compound & symmetry & system & functional & result & lab value \\
\hline
NiAg & R-3m & - & EAM (force field) & lowest zone-centre optic mode frequency (negative when imaginary) 94.15 cm^-1 & - \\
ErReNi4 & F-43m & - & PET-OMat-S (machine-learned potential) & lowest zone-centre optic mode frequency (negative when imaginary) 66.51 cm^-1 & - \\
Ta2Nb3C5 & C2/m & - & SevenNet-l3i5 (machine-learned potential) & lowest zone-centre optic mode frequency (negative when imaginary) 76.12 cm^-1 & - \\
hexagonal lanthanum trichloride & - & -2.4% isotropic strain within the (0001) plane & GGA-PBE & lowest zone-centre optic mode frequency (negative when imaginary) 75.63 cm^-1; mean clamped-ion dielectric constant 3.821; static refractive index n(0) averaged over directions 1.955; optical anisotropy Δn (n$_e$ − n$_o$) 0.082 & unstrained LaCl3 (hexagonal, P63/m): electronic permittivity = 3.71 (single crystal, along c, IR reststrahlen reflection fit), refractive index = 1.9 \\
TaRuIrCo & Pmmm & - & MACE-MPA-0 (machine-learned potential) & lowest zone-centre optic mode frequency (negative when imaginary) 97.51 cm^-1 & - \\
CdZnO$_2$ & R3m & at a pressure of 6 GPa & PET-OMat-S (machine-learned potential) & lowest zone-centre optic mode frequency (negative when imaginary) 54.63 cm^-1 & - \\
AlGa$_5$Se$_6$ & - & 2D form & GGA-PBE & lowest zone-centre optic mode frequency (negative when imaginary) 53.35 cm^-1 & - \\
rock-salt ZrN & Fm-3m & +0.75% biaxial strain in the (001) plane & PET-MAD-S 1.6 (machine-learned potential) & lowest zone-centre optic mode frequency (negative when imaginary) 454.7 cm^-1 & - \\